Crystal	Symmetry	Functional	Result
rhombohedral CdBr2	R-3m, No. 166	r2SCAN+D4	closest approach in energy of the top valence band to the next lower band around the VBM 0.00 eV; mh* along the lightest direction 2.45 m_e; maximum eigenvalue of the hole effective-mass tensor 3.69 m_e; vertical energy spacing from the valence band edge to the next band below 0.12 eV
rhombohedral NaBiF6	R-3, No. 148	r2SCAN+rVV10	closest approach in energy of the top valence band to the next lower band around the VBM 0.00 eV
LuBiO2Cl2	P21/m	r2SCAN+D4	closest approach in energy of the top valence band to the next lower band around the VBM 0.08 eV; mh* along the lightest direction 0.99 m_e; maximum eigenvalue of the hole effective-mass tensor 12.05 m_e; vertical energy spacing from the valence band edge to the next band below 0.21 eV